First-principles data

formula & method & remark & log10(k/s⁻¹) for crossing the permeation barrier, per pore, from the gas at 1 bar and 25 °C & per-pore permeation prefactor as log₁₀(A/s⁻¹), from the free gas at 25 °C and 1 bar & log10(k/s⁻¹) for crossing the permeation barrier, per pore, from the gas at 1 bar and 400 °C & per-pore permeation prefactor as log₁₀(A/s⁻¹), from the free gas at 400 °C and 1 bar \\
\hline
single O2 molecule on a pristine freestanding hexagonal SiO2 bilayer & transition-state theory on r2SCAN+rVV10 & not checked against measurements; rough, by a factor of ten or more; no tunnelling & -0.5 & 4.1 & 2.6 & 4.6 \\